First-principles data

α-cristobalite SiO2(101) surface with 4.9 single silanols/nm², etch step (*CH2)2(*O)SiF + HF(g) + H2O(g) → (*CH2)2SiF2 + *OH + H2O(g) (HF breaking the Si-O back bond, with H2O as the proton's relay; CH2 in place of two of the site's O neighbours), A_cell = 1.63 nm² / r2SCAN+rVV10 (remark: the saddle covers only a later part of the step) / lower-bound value of the transition structure's imaginary frequency: 686 cm⁻¹
amorphous Ga2O3 (a-Ga2O3), O atom (bonded to 3 Ga at 1.83 to 1.94 Å), sample 6, generated by quenching, no defect introduced / DFT-r2SCAN (remark: such values missed their lab check; a learned potential made the glass) / ¹⁷O quadrupole coupling C_Q (eQV_zz/h): 5.61 MHz / quadrupolar asymmetry parameter η_Q: 0.25